Calculated properties

Formula; Space group; Method; Result
SrMg5Zn3; #63; r²SCAN; "reflectance (450 nm) 71 %; reflectance (550 nm) 72 %; reflectance (633 nm) 74 %; reflectance (650 nm) 74 %"
BaCaTiO4; P21/m; r²SCAN; distance to the next valence band 0.18 eV
CaHf4Rh5; #123; r²SCAN; "electrons per atom (filled shells, Hf 5d) 2.8; band centre from the Fermi level (filled shells, Hf 5d) -3.31 eV; electrons per atom (filled shells, Rh 4d) 8.4; band centre from the Fermi level (filled shells, Rh 4d) -3.14 eV"
Ni3Sn; #194; r²SCAN; "shear modulus 74.2 GPa; Young's modulus 197 GPa; Poisson ratio 0.32; density 9.77 g/cm³; hydrostatic bulk modulus 187 GPa; universal anisotropy index 0.28"
KFe2(PO4)2; #14; HSE06; sizes of the largest moments within atomic spheres (Fe) 4.09 μB
Sr2CdZnO2Se2; #156; r²SCAN; "hole mass (in the ab plane) 0.71 m_e; hole mass (along c) 31 m_e"
La3Mg2Ag4; C2/m; r²SCAN; "electrons per atom (filled shells, La 5d) 2.5; band centre from the Fermi level (filled shells, La 5d) -1.64 eV; electrons per atom (filled shells, La 4f) 0.1; band centre from the Fermi level (filled shells, La 4f) -1.42 eV; electrons per atom (filled shells, Ag 4d) 9.8; band centre from the Fermi level (filled shells, Ag 4d) -5.13 eV"
MgPd6Cu; #123; r²SCAN; "plasma frequency 5.91 eV; rms Fermi velocity 4.27 ×10⁵ m/s; resistivity times mean free path 7.44 ×10⁻¹⁶ Ω m²"